{"compound": "Cs₃K intermetallic", "space_group": "P6₃/mmc, no. 194", "system": "(11-20) facet", "method": "r²SCAN+rVV10", "work function [eV]": 1.99}
{"compound": "mercury zinc selenide (HgZnSe₂)", "space_group": "R3m, no. 160", "method": "r2SCAN meta-GGA", "flatness of the Wulff polyhedron": 1, "mean surface energy of the equilibrium morphology [J/m^2]": 0.247}
{"compound": "SbTe₂F₆", "space_group": "P-1, no. 2", "method": "r²SCAN+rVV10", "formation energy per atom [eV/atom]": -2.00}
{"compound": "silver zinc aluminum sulfide (AgZn₂AlS₄)", "space_group": "I-42m, no. 121", "system": "(102) facet", "method": "r2SCAN meta-GGA", "surface energy per unit area [J/m^2]": 0.56}
{"compound": "hafnium tantalum boride (HfTaB₂)", "space_group": "Amm2, no. 38", "system": "(001) facet, sites: 2", "method": "the study of adsorption in the RPA (on RPBE's orbitals and structures)", "RPA energy of F at the top site relative to its most stable non-top site [eV]": 0.28}
{"compound": "lanthanum yttrium oxide (LaYO₂)", "space_group": "R-3m, no. 166", "system": "(01-12) facet", "method": "r2SCAN meta-GGA", "surface energy per unit area [J/m^2]": 0.72}
{"compound": "Y16Bi15CrO48", "space_group": "P1", "method": "r2SCAN meta-GGA", "bulk elastic modulus [GPa]": 48}
{"compound": "Li₈Te₂O₉", "space_group": "P-1, no. 2", "method": "r2SCAN meta-GGA", "density ρ [g/cc]": 3.76, "ΔE vs. competing phases [meV/atom]": 55, "cohesive energy [eV/atom]": 4.10}
{"compound": "Sr3Zn3Al2", "space_group": "Cmcm", "method": "r2SCAN meta-GGA", "computed energy band gap [eV]": 0.00}
{"compound": "yttrium selenide (Y₄Se₇)", "space_group": "P-4b2, no. 117", "method": "optB86b-vdW", "density ρ [g/cc]": 5.75, "ΔE vs. competing phases [meV/atom]": 10, "electronic density of states at the Fermi level N(EF) [per eV per atom]": 0.10}
{"compound": "Mn₂O₄B", "space_group": "P2₁/c, no. 14", "method": "HSE06 hybrid DFT", "volume per atom [Å^3/atom]": 10.3}
{"compound": "magnesium vanadium oxide (MgV₄O₁₀)", "space_group": "P-1, no. 2", "method": "r²SCAN+U", "remark": "the magnetic order is undecided", "maximum local moment m_max [μ_B]": 0.74, "volume magnetization μ0M [T]": 0.13, "energy of the lowest non-ferromagnetic order relative to the ferromagnetic state [meV per magnetic atom]": 0.0}
{"compound": "Sr₃Mg₂In₉ intermetallic", "space_group": "Immm, no. 71", "method": "r2SCAN meta-GGA", "volume per atom [Å^3/atom]": 27.6}
{"compound": "Cr₃MnGa₂ intermetallic", "space_group": "P4mm, no. 99", "method": "r2SCAN meta-GGA", "remark": "the magnetic order is undecided", "maximum local moment m_max [μ_B]": 3.49, "volume magnetization μ0M [T]": 0.07, "absolute DOS spin polarization at EF [%]": 12}
{"compound": "NbPrSrBaO₆", "space_group": "P2₁, no. 4", "method": "r²SCAN+rVV10", "volume per atom [Å^3/atom]": 15.4}
{"compound": "bixbyite In2O3", "space_group": "Ia-3", "system": "interstitial S", "method": "the study of a defect (r²SCAN, against HSE06's band edges)", "formation energy of the defect with the Fermi level at mid-gap, under growth conditions that favour it [eV]": 1.39, "formation energy of the interstitial with the Fermi level at midgap, referenced to the pure element [eV]": 1.25}
{"compound": "vanadium boride (V₃B₄)", "space_group": "Immm, no. 71", "method": "r2SCAN meta-GGA", "Wulff shape elongation": 1.07, "flatness of the Wulff polyhedron": 1.05, "mean surface energy of the equilibrium morphology [J/m^2]": 3.22, "nanoparticle formation energy (size 5 nm) [eV/atom]": -0.653, "equilibrium morphology sphericity": 0.91}
{"compound": "Co₅Si₂B", "space_group": "I4/mcm, no. 140", "system": "dilute Au dopant", "method": "r2SCAN meta-GGA", "E_sol(Au) [eV]": 2.17, "solution energy of Au at the solubility limit [eV]": 2.17, "ΔV per Au atom [Å³]": 9.7}
{"compound": "Zr₄Ni₃Rh intermetallic", "space_group": "Pmm2, no. 25", "method": "r2SCAN meta-GGA", "volume per atom [Å^3/atom]": 17.0}
{"compound": "SrPtIn intermetallic", "space_group": "Pnma, no. 62", "system": "(101) facet", "method": "RPBE", "Ead of N using RPBE [eV]": 1.00}
{"compound": "chalcopyrite copper gallium telluride", "space_group": "I-42d, no. 122", "method": "DFT (PBEsol)", "volume per atom [Å^3/atom]": 26.8}
{"compound": "Mo5Cr4", "space_group": "I4/mmm", "system": "(332) surface, no spin", "method": "DFT-LDA", "surface energy per unit area [J/m^2]": 3.31}
{"compound": "praseodymium yttrium molybdenum oxide (PrY₁₅Mo₁₆O₄₈)", "space_group": "Cm, no. 8", "method": "r²SCAN+U", "bulk elastic modulus [GPa]": 186}
{"compound": "olivine-type InLiGeO₄", "method": "HSE06 hybrid DFT", "computed energy band gap [eV]": 4.26}
{"compound": "La2Ni3Zn", "space_group": "Fmmm", "method": "r2SCAN meta-GGA", "bulk elastic modulus [GPa]": 82}
{"compound": "TiW2O8", "space_group": "C2/c", "method": "a search for surface states (r²SCAN)", "computed in-gap extent of unoccupied surface states below the bulk CBM [eV]": 0.02, "computed energy by which filled surface states extend into the bandgap [eV]": 0.05, "computed total extent of surface states into the band gap [eV]": 0.08}
{"compound": "copper zinc germanium selenide (Cu₂ZnGeSe₄)", "space_group": "I-4, no. 82", "method": "DD-r²SCANH with spin-orbit coupling", "DD-r²SCANH direct–fundamental gap difference Eg,dir − Eg [eV]": 0.00}
{"compound": "tungsten aluminum bismuth arsenide (WAl₁₅Bi₈As₈)", "space_group": "C2, no. 5", "method": "r²SCAN+rVV10", "bulk elastic modulus [GPa]": 60}
{"compound": "BaCu2S2", "space_group": "I4/mmm", "method": "r²SCAN+rVV10", "shear modulus G [GPa]": 35, "tensile modulus [GPa]": 91}
{"compound": "Ru₃AuAl₄ intermetallic", "space_group": "Pmmm, no. 47", "method": "r2SCAN meta-GGA", "volume per atom [Å^3/atom]": 13.7}
{"compound": "barium zirconium tungsten fluoride (Ba₂Zr₃WF₂₀)", "space_group": "P1, no. 1", "method": "r2SCAN meta-GGA", "bulk elastic modulus [GPa]": 42}
{"compound": "cadmium gallium tin arsenide (CdGa₂SnAs₄)", "space_group": "I-42m, no. 121", "method": "r2SCAN meta-GGA", "magnetic moment per atom [Bohr magnetons per atom]": 0.00}